Calculated properties

1. Si, Au–F defect pair (Au_Si–F_i), charge -1, spin 1/2, about Cs symmetry, nucleus: Si with 4 Si at 2.34 to 2.36 Å, 7.75 Å from the atom with the most spin, mean of 2 alike: PBEsol on HSE06 geometries (remark: a mean over unlike nuclei or directions; sensitive to the k-mesh; the isotropic part lacks core polarization) ²⁹Si isotropic hyperfine coupling constant -10.3 MHz, ²⁹Si anisotropic hyperfine parameter b (with A∥ = a + 2b) -1.78 MHz